With rev-vdW-DF2, we obtain for pyrrolidine adsorbed on bare Cu(111) (coverage 1.14 per nm², intact) a shortest bond from adsorbate N to surface Cu of 2.14 Å.